LaZrSb (P4/nmm, tetragonal); DFT-r2SCAN; density: 6.85 g/cm³; cohesive energy: 5.02 eV/atom; states at Fermi level: 0.535 per eV per atom
Cu2SBr (I-42d, tetragonal); DFT-r2SCAN; bulk modulus: 62 GPa